First-principles data

* LiMg3Ge8 [R-3m]: PBEsol elastic stiffness coefficient c33 78.51 GPa, elastic stiffness coefficient c44 23.47 GPa, Poisson's ratio (Hill) 0.268, polycrystalline longitudinal elastic wave velocity vl 4.547 km s⁻¹, polycrystalline transverse sound velocity 2.560 km s⁻¹, elastic-constant Debye temperature TD 310.9 K
* ordered Mg0.5Zn0.5BeS2 [P-42m, No. 111]: PBEsol+U elastic stiffness coefficient c33 126.2 GPa, elastic stiffness coefficient c44 46.44 GPa, maximum phonon frequency at Γ (simulation cell) 560.5 cm-1, Poisson's ratio (Hill) 0.298, polycrystalline longitudinal elastic wave velocity vl 6.768 km s⁻¹, polycrystalline transverse sound velocity 3.628 km s⁻¹
* Sr2ZnCuAs2 [P-6m2]: PBEsol elastic stiffness coefficient c33 76.51 GPa, elastic stiffness coefficient c44 32.80 GPa, free-carrier plasma energy averaged over all directions 2.996 eV, intraband plasma energy for polarisation parallel to the basal plane 3.588 eV, intraband plasma frequency ωp (E ∥ c) 1.081 eV, bulk resistivity × MFP, directional mean 22.81 10⁻¹⁶ Ω m²
* Bi2CaO6 [P-31m, No. 162]: PBEsol elastic stiffness coefficient c33 85.73 GPa, elastic stiffness coefficient c44 39.31 GPa, Poisson's ratio (Hill) 0.298, polycrystalline longitudinal elastic wave velocity vl 4.504 km s⁻¹, polycrystalline transverse sound velocity 2.414 km s⁻¹, elastic-constant Debye temperature TD 327.3 K